Calculated properties

Within DFT-HSE06, an Al atom occupying a Mg lattice site in Mg1 S4 Zn3 [I-42m, No. 121] is found to have a charge-state transition level (+/0) referenced to the VBM of 3.57 eV and a charge-state transition level (+/0) under the CBM of 0.05 eV.
Within DFT-HSE06, a Br atom occupying a Se lattice site in palladium(II) selenide (PdSe) [P42/mbc, No. 135] (site 16i at 0.11 0.82 0.22) (remark: further charges may be stable) is found to have a charge-state transition level (+/0) referenced to the VBM of 0.91 eV and a charge-state transition level (+/0) under the CBM of 0.01 eV.